Computed values

CsSnS₃ [P1̄], (010) face by DFT-r2SCAN => surface energy γ 0.10 J m-2
Fe₃AlSi₂ [P3̄m1] by DFT-r2SCAN => specific surface energy of the easiest face in its most favourable termination 2.15 J m-2, WF of the most easily formed facet in its most stable termination 4.59 eV